First-principles data

Sn₃CoMn₂ (#65), (010) face, outermost layer half a plane of CoSn, subsurface Sn / DFT-r2SCAN / outward shift δz of outer Sn atoms with respect to mid-slab: 0.09 Å / outward shift δz of outer Co atoms with respect to mid-slab: -0.25 Å
orthorhombic cobalt diselenide (#58), (010) face, outermost layer Se, subsurface Co / DFT-r2SCAN / outward shift δz of outer Se atoms with respect to mid-slab: 0.06 Å
La₃B₂N₄ (#71), (001) face, outermost layer La, subsurface 2 N / DFT-r2SCAN / outward shift δz of outer La atoms with respect to mid-slab: -0.22 Å
InMg₃ (#194), (10-10) face, outermost layer 2 Mg, subsurface MgIn / DFT-r2SCAN / outward shift δz of outer Mg atoms with respect to mid-slab: -0.01 Å
rock-salt CaSe (Fm-3m), (210) surface, ending in half a plane of CaSe over CaSe / r²SCAN+rVV10 / outward shift δz of outer Ca atoms with respect to mid-slab: -0.13 Å / outward shift δz of outer Se atoms with respect to mid-slab: 0.07 Å
Ga₂PdTm (#63), (010) face, outermost layer Tm, subsurface 2 Ga / DFT-r2SCAN / outward shift δz of outer Tm atoms with respect to mid-slab: -0.16 Å
KSb₂PO₁₂S₂ (#2), (001) face, outermost layer O, subsurface S, 2 O, O and K / DFT-r2SCAN / outward shift δz of outer O atoms with respect to mid-slab: -0.03 Å
NiAs-type barium oxide, (11-24) face, outermost layer BaO, subsurface BaO / DFT-r2SCAN / outward shift δz of outer Ba atoms with respect to mid-slab: -0.06 Å / outward shift δz of outer O atoms with respect to mid-slab: -0.26 Å